First-principles data

SrY2F8 (space group C2) by HSE06 => calculated E_gap 8.89 eV
(1 0 0)-oriented tetragonal Al3Ru4Mo surface (space group I4/mmm), 8.5 Å film by HSE06 => calculated E_gap 0.00 eV
TiNbAl6 (space group P4/mmm) by AM05 => calculated E_gap 0.00 eV
Y8InSe4 (space group I4/m), (101) surface, 3.8 Å film by HISS => calculated E_gap 0.00 eV
(0 1 0)-oriented monoclinic Al2Zn3Ag3 surface (space group C2/m), 11.4 Å film by HSE06 => calculated E_gap 0.00 eV
Pd2Ni (space group I4/mmm), (100) surface, 5.4 Å film by HSEsol => calculated E_gap 0.00 eV
CoIr2Ge4, thin film exposing the (110) face, about 10 Å thick (on the ordered crystal's own axes), with Al for the outermost Ge by HSE06 => calculated E_gap 0.00 eV
(1 1 0)-oriented tetragonal Ni5Fe surface (space group P4/mmm), 5.2 Å film by LDA => calculated E_gap 0.00 eV
(1 0 0)-oriented tetragonal Ga5P4Sb surface (space group I-4), 8.8 Å film by HSE06 => calculated E_gap 1.66 eV
Sc3NiZn2 (space group Cmmm), (010) surface, 6.9 Å film by HSE06 => calculated E_gap 0.00 eV
Y2ZrRh3 (space group P-3m1), (10-10) surface, 16.3 Å film by HSE06 => calculated E_gap 0.00 eV
(1 0 0)-oriented tetragonal Sc3Mg5 surface (space group I4/mmm), 12.6 Å film by HSE06 => calculated E_gap 0.00 eV
orthorhombic Cu5Sc6Mg (space group Cmmm) by BEEF-vdW => calculated E_gap 0.00 eV
VRh (space group P4/mmm) by PBEsol+DMFT => calculated E_gap 0.00 eV
Hf2FeIn (space group P4/mmm), (110) surface, 4.3 Å film by r2SCAN => calculated E_gap 0.00 eV
(0 0 1)-oriented monoclinic AgAs2 surface (space group P21/c), 15.4 Å film by rev-vdW-DF2 (remark: doubtful: the gap is so narrow that the bands may be crossed or inverted) => calculated E_gap 0.08 eV
monoclinic Ca2LiNSe (space group C2/m) by WC => calculated E_gap 0.81 eV
hexagonal SnTi6Sb2 (space group P-62m) by HISS => calculated E_gap 0.00 eV
(1 0 0)-oriented monoclinic Ni3Fe2Mn surface (space group C2/m), 3.7 Å film by SOGGA => calculated E_gap 0.00 eV
PdAu2 (space group R-3m) by LDA => calculated E_gap 0.00 eV
Ta2PtNiCu2Al2 (space group P-4m2) by BLYP => calculated E_gap 0.00 eV
triclinic K2H2SeS (space group P1) by PBEsol => calculated E_gap 2.80 eV
trigonal Ru3Nb2Ti (space group P-3m1) by HSEsol => calculated E_gap 0.00 eV
(0 0 1)-oriented orthorhombic ZnTi2O surface (space group Cmcm), 10.3 Å film by r2SCAN => calculated E_gap 0.00 eV